Calculated properties

With PBEsol + non-self-consistent spin-orbit coupling on rescaled r²SCAN geometries, we obtain for an unsupported Ø 0.66 nm nanowire with [110] axial orientation, made of NbP (niobium monophosphide) (I4₁md, #109) (periodic Nb₅P₅ cell of 10 atoms, current parallel to the wire, at 300 K) (remark: not checked against measurements; partly reconstructed from the ideal cut) a ballistic conductance Gb of 3.33 G₀, a ballistic conductance per unit area of 0.773 ×10¹⁵ S/m², a ratio of ballistic conductance per cross-sectional area to that of the bulk of 12.0 and a σ/σ_bulk in the constant relaxation time approximation with τ = τ_bulk of 12.2.